Calculated properties

Task: estimate the DFT (r2SCAN) result for the (010) surface of ZrO2 in P21/c (baddeleyite structure, axes a < b < c, β = 99°, 15.7 Å slab, relaxed in the 1×1 cell, cut between atomic planes 0.08 Å apart, with O outermost on both sides) (remark: may depend on the slab's thickness; the slab may have begun to change phase, so it may depend on the thickness; may be a surface state).
Answer: ionisation potential (vacuum level minus highest occupied level) 8.06 eV

Q: What does r2SCAN+rVV10 give for the (0001) surface of WS2 in P63/mmc (2H polytype, 25.0 Å slab, relaxed in the 1×1 cell, cut between atomic planes 3.12 Å apart, with S outermost on both sides) (remark: may be a surface state)?
A: The ionisation potential (vacuum level minus highest occupied level) is 5.36 eV.